| Compound | Space group | Theory | Remark | Enthalpy of mixing ΔH_mix from the F4̄3m end members ScRhZn₄ and ScRhCd₄ [meV/atom] |
|---|---|---|---|---|
| Cd₃ZnRhSc | R3m, no. 160 | mBEEF | doubtful: the cell and its end members may not have kept one structure | 31.30 |